Calculated properties

Calculations on the reaction HBpin → B(pin)* + H* (HBpin = pinacolborane) on OH-terminated amorphous Al$_2$O$_3$ (7.2 OH nm⁻²) (in-plane cell area 1.11 nm², pressure of the gas 10 Pa) with transition-state theory on ωB97M-V//r²SCAN+rVV10 (remark: r2SCAN+rVV10 missed its lab check on sticking probabilities; includes a surface proton's move; one patch of a glass that a learned potential made; the slab has a lower form; with estimated vibrations) yield a log10 of the surface reaction rate constant relative to the adsorbed state, k in s⁻¹, T = 250 °C of 5.0.
Calculations on adsorbed CO$_2$ on NiAl(110) (mixed Al/Ni termination, CO precoverage 8.5 nm⁻²) (supercell area of 0.94 nm²) with rev-vdW-DF2 (remark: this method missed its lab check on clean surfaces) yield an E$_{ads}$ (negative if bound) of -0.19 eV.
With r²SCAN ΔSCF on r²SCAN+rVV10 geometries, we obtain for a Hf atom (bonded to 4 Cl) of gaseous hafnium tetrachloride (HfCl4) (isolated, in vacuum) (remark: its lab check passed, but lacked some of these elements; its calibration, in a metal, may not carry over; less sure for a transition metal in a compound) a Hf 4f7/2 binding energy (referenced to the vacuum level, calibrated to one measured line) of 24.27 eV.
With DFT (r2SCAN), we obtain for an O atom (neighbours Ga at 1.90 Å (which has 4 O), Ga at 1.91 Å (4 O), In at 2.25 Å (4 O), Zn at 2.48 Å (5 O); 3.08 Å from the defect) at an O vacancy (charge +1; the missing O was bonded to 1 In and 1 Ga; nearest metals Ga at 1.9 Å, In at 1.9 Å, Ga at 2.7 Å, Zn at 3.0 Å and Ga at 3.6 Å) in a-In–Ga–Zn–O with cation ratio In:Ga:Zn = 1:4:1 (remark: not checked against measurements; a learned potential made the glass; this form is never the stable one in HSE06) a one-third of the trace of the ¹⁷O hyperfine tensor of -63.7 MHz, an oxygen-17 principal hyperfine parameter A of smallest magnitude of -50.1 MHz, a ¹⁷O HFC tensor principal value of intermediate magnitude of -50.5 MHz and a principal value of A(¹⁷O) with the largest magnitude of -90.4 MHz.
Calculations on the gas-phase reaction Hf(N(CH3)2)3Cp + cyclo[OSiH2OSiH2] → Hf(OSiH2OSiH2N(CH3)2)(N(CH3)2)2Cp (second reactant: a molecular model of a siloxane ring of two Si; surface modeled: silica) with ωB97X-D3(BJ) yield a Δ$_r$S(298 K, 1 bar) of -166.2 J/(mol K) and a zero-point energy correction to the reaction enthalpy of 7.2 kJ mol⁻¹.
Calculations on the O-decorated Σ3(111)/[1$\bar{1}$0] coherent twin GB in fcc-Al (interstitial, 1.21 solute atoms/nm²) with LAK + Landauer transport (remark: the same calculation in r2SCAN missed its lab check on pure metals' clean boundaries; the solute hardly binds there; the solute's site lies off the boundary plane; may not be converged) yield a Δγ$_{GB}$ (specific resistance change from the clean GB) of 0.058 fΩ m², a specific resistance of 0.192 fΩ m², an electron reflection coefficient R (mean) of 20.9 % and a Landauer conductance divided by cross-sectional area of 1.086 ×10¹⁵ S/m².
Calculations on the Ga$_\text{Si}$–Ga$_\text{Si}$ pair in diamond cubic Si (charge -1, spin 1/2, about D3d symmetry, nucleus: Si with 3 Si at 2.34 to 2.36 Å and 1 Ga at 2.38 Å, 2.38 Å from the atom with the most spin, mean of 6 alike) with PBEsol on HSE06 geometries (remark: the isotropic part lacks core polarization) yield an isotropic ²⁹Si hyperfine parameter A$_{iso}$ of -4.35 MHz and an anisotropic ²⁹Si hyperfine constant b (A∥ = a + 2b) of -2.84 MHz.
With RPBE//r²SCAN+rVV10, we obtain for the etch step (*O)2Si(OH)2 + HF(g) + HF(g) → (*O)SiF(OH)2 + *OH + HF(g) (HF breaking the Si-O back bond, with a second HF as the proton's relay) on OH-covered SiO$_2$ (0001) surface (α-quartz model) with 9.7 silanediol-type hydroxyls per nm², counted as OH (1.44 nm² supercell) (remark: r2SCAN+rVV10 missed its lab check on barriers; a higher saddle may lie on the way; a lower path may exist; the saddle covers only a later part of the step; the saddle covers only part of the step) a transition-state energy relative to the adsorbed products of 0.51 eV.
Calculations on the gas-phase electron-impact dissociative ionization e + LaI$_2$(OH) → LaI$_2$⁺ + OH + 2e with r²SCAN-D4//ωB97X-D3(BJ) (remark: not checked against measurements) yield a thermochemical threshold E$_{th}$(0 K) of 11.31 eV.
Calculations on RuO4 adsorbed on a full inhibitor layer of isopropanol (bound by iPrOH → C3H7O* + ½ H2; 5.0 per nm²) on clean (100) surface of TiN (in-plane cell area 1.78 nm², pressure of the gas 10 Pa) with transition-state theory on optB88-vdW//r²SCAN+rVV10 (remark: not checked against measurements; with estimated vibrations) yield a log10 of the equilibrium fractional coverage by the intact molecule at 250 °C, ignoring reactions of 0.0.
Calculations on hexagonal WC in P$\bar{6}$m2 with r²SCAN+SOC (remark: not checked against measurements) yield a S$_F$, summed over both spins of 9.69 Å⁻², a mean Fermi velocity v$_F$ of 5.18 ×10⁵ m/s and a density of states at the Fermi level of 0.137 states/(eV atom).
With LAK on r²SCAN geometries, we obtain for an In atom (bonded to 5 O and 1 H; to 6 O without the defect; 1.99 Å from the defect) at an O vacancy holding one H (charge -1; as H on metal; the missing O was bonded to 2 In and 2 Zn; nearest metals Zn at 2.1 Å, In at 2.2 Å, In at 2.3 Å, Zn at 2.3 Å and Ga at 3.4 Å) in amorphous InGaZnO4 of low density (5.24 g/cm³) (remark: such values missed their lab check, which had only other elements; a learned potential made the glass; it may ionize in a larger cell; metals trap two of the electrons, and in HSE06 such forms are almost never as stable as charge +1) a ¹¹⁵In C_Q of -169 MHz.
Calculations on a freestanding (100) thin film (t = 0.71 nm) of CoSi$_2$ (cobalt silicide) in Fm$\bar{3}$m (5-atomic-layer slab, Si termination on both surfaces, ordered H overlayer adsorbed on the upper one at a coverage of 7.1 atoms/nm², 300 K, current ∥ [001]) with PBEsol on rescaled r²SCAN geometries (remark: not checked against measurements) yield a ballistic conductance normalised to width of 6.66 G₀/nm, a G$_{ballistic}$/A of 0.729 ×10¹⁵ S/m², a ballistic G/A as a fraction of the bulk value of 0.905, a conductivity normalised by its bulk value at the same constant τ of 0.714 and a G$_{bal}$/G$_{bal}$,clean along the same crystal direction of 0.892.
Calculations on CHCHCHCHCHCHCHCH(ads) on Cu(111) with r²SCAN+rVV10//rev-vdW-DF2 (remark: the same calculation in rev-vdW-DF2 missed its lab check) yield an E$_f$ (vs. CH$_4$(g), H$_2$(g)) of 10.34 eV.
With r²SCAN+rVV10, we obtain for ZrO$_2$ (Pca2₁) doped with C at 6.25% of the cation sublattice (zero pressure, one Zr$_{30}$C$_2$O$_{64}$ SQS) (remark: not checked against measurements) a calculated band-gap energy (counting any defect levels) of 4.14 eV.
With r²SCAN+rVV10, we obtain for one Mo atom on a free-standing 1H-WSe$_2$ sheet missing one complete WSe_6 trigonal prism (remark: this method missed its lab check; the empty opening is metastable) an E$_b$ at the lowest-energy site, relative to the free atom (positive = bound) of 6.34 eV, an energy at the penetration transition state, referenced to the free atom of -5.89 eV, an energy at the most stable site relative to bulk Mo of -0.35 eV, an E$_{TS}$ for penetration vs. bulk Mo of 0.10 eV, a lowest-energy-site energy with respect to an adatom on the pristine monolayer of -5.61 eV and an energy relative to an adatom on the pristine sheet at the transition state for passing through of -5.16 eV.